Simulation summary

According to DFT-HSE06, Cd on Ga's site next to Si on Ga's site in wurtzite GaN in P63mc (in its lowest form at each charge) (remark: not checked against measurements) has a lowest principal value of the elastic dipole (positive if it expands the crystal) (charge 0) of 2.4 eV, a middle principal value of the elastic dipole (positive if it expands the crystal) (charge 0) of 2.8 eV and a highest principal value of the elastic dipole (positive if it expands the crystal) (charge 0) of 4.9 eV. At the transition-state theory with Eckart tunneling on PW6B95-D3(BJ)//ωB97X-D3(BJ) level, the gas-phase reaction Si(CH₃)₄ + HBr → SiBr(CH₃)₃ + CH₄ (remark: the same calculation in ωB97M-V missed its lab check on rates) shows a log10 of the rate constant in cm³ molecule⁻¹ s⁻¹ (100 °C, high-pressure limit) of -31.5, a log10 of the rate constant in cm³ molecule⁻¹ s⁻¹ (200 °C, high-pressure limit) of -27.5, a log10 of the rate constant in cm³ molecule⁻¹ s⁻¹ (300 °C, high-pressure limit) of -24.9 and a log10 of the rate constant in cm³ molecule⁻¹ s⁻¹ (400 °C, high-pressure limit) of -23.1.